Q: What does GGA-PBEsol give for Pd₆VTiSc₄ in C2/m (remark: doubtful: the cell and its end members may not have kept one structure)?
A: The ΔE_mix vs. Cmmm Sc₂TiPd₃ and Cmmm Sc₂VPd₃ is -6.604 meV per atom.